First-principles data

## Al(CH3)3* → Al(CH3)2* + CH3* on Al/Sc-terminated Al3Sc(111) with 10.3 Sc/nm² preadsorbed, slab area 1.16 × 10⁻¹⁴ cm² per cell
RPBE//rev-vdW-DF2 results
remark: the barrier may be too high, as the path starts above the reactants' lowest state
E_a of the reverse step, with the products adsorbed apart as the reference: 0.77 eV

## the reaction CH3CH2I* → CH3CHI* + H* on Mo(110) precovered with 1.7 PhEt per nm², 1.75 nm² cell, PhEt: ethylbenzene
RPBE//rev-vdW-DF2 results
remark: an adsorbed state may be short-lived; the barrier may be far too high, as the path may not begin at the reactant's lowest pose; the layer rearranges into a higher form than its reference, and a lower one may exist; the search may have missed a lower arrangement of the layer; the path may rise further; only an estimate, as no saddle converged; further bonds break past the saddle; the top lies below the separated reactants or products
E_a of the reverse step, with the products adsorbed apart as the reference: -1.21 eV

## elementary step CO* → C* + O* on a NbSi2(10-12) slab with Si termination and 13.7 Si/nm² precoverage, slab area 1.53 × 10⁻¹⁴ cm² per cell
rev-vdW-DF2 results
remark: this method missed its lab check on clean surfaces' barriers; the layer has a lower arrangement that the search missed; the surface itself rearranges
E_a of the reverse step, with the products adsorbed apart as the reference: 2.11 eV
E_TS − E(gas-phase reactant): -0.32 eV
transition-state energy relative to that on the clean surface, both referenced to the gas phase: 0.05 eV

## reaction Si3H8* → SiH3SiH2* + SiH3* on Si-terminated PtSi(011) (axes b < a < c) precovered with 4.4 PF3 per nm², slab area 1.58 × 10⁻¹⁴ cm² per cell
rev-vdW-DF2 results
remark: this method missed its lab check on clean surfaces' barriers; the surface itself rearranges; the layer rearranges into a higher form than its reference, and a lower one may exist; an adsorbed state may be short-lived; the layer rearranges into a lower form than its reference; the layer has a lower arrangement that the search missed; the search may have missed a lower arrangement of the layer; only an estimate, as no saddle converged
E_a of the reverse step, with the products adsorbed apart as the reference: 0.76 eV